Simulation summary

PBEsol on r²SCAN geometries gives vacancy-mediated migration of Ir in NiAl [Pm3̄m] (substitutional on the Ni site, paired with V_Ni) (remark: not checked against measurements; activation energies built on it missed their lab check) a migration barrier (in all three dimensions) of 3.35 eV and a top of the highest hop in which the guest moves (above the lowest guest-vacancy pair) of 3.35 eV.
LAK on r²SCAN geometries gives a Ga atom (bonded to 5 O; 3.48 Å from the defect) at an O vacancy with one H 2.1 Å away (charge -1; as H on metal; the missing O was bonded to 1 In and 2 Ga; the metals nearest to the vacant site are Ga at 1.4 Å, In at 1.7 Å, Ga at 2.5 Å, Ga at 3.4 Å and Ga at 3.4 Å) in amorphous indium-gallium oxide (1:1 In:Ga) (remark: such values missed their lab check; a learned potential made the glass; the structure isn't a minimum in HSE06; metals trap two of the electrons, and in HSE06 such forms are almost never as stable as charge +1) a quadrupole coupling C_Q of ⁷¹Ga of 24.6 MHz.
r²SCAN+rVV10//rev-vdW-DF2 gives the formation of SiH₂Cl* and Cl* from SiH₂Cl₂* on the Ni/Si-terminated NiSi(111) slab with CH₂CHCH₂ preadsorbed at a surface density of 1.7 nm⁻² (1.16 nm² surface supercell) (remark: the same calculation in rev-vdW-DF2 missed its lab check on clean surfaces' barriers; the saddle is mainly another motion than the bond's breaking; the clean surface's value is doubtful) an energy of the transition state less that on the clean surface, both relative to the gas of -0.29 eV.
HSE06 gives an O vacancy holding one H (charge 0; as H on metal; the missing O was bonded to 2 Ga and 1 Zn; nearest metals Ga at 1.6 Å, Zn at 2.1 Å, Ga at 2.8 Å, Ga at 3.1 Å and Ga at 3.2 Å) in amorphous gallium-zinc oxide (5:1 Ga:Zn) (remark: not checked against measurements; a learned potential made the glass) an energy relative to the mean of the two neighbouring charge states (positive if this form is never stable) of 1.29 eV.